Simulation summary

Crystal	Symmetry	Method	Width of the hyperbolic region [eV]	Average interband contribution to Im(ε) in the 800–2500 nm range
Pd5Au4Al4	I4/m	DFT-r2SCAN	0.00	44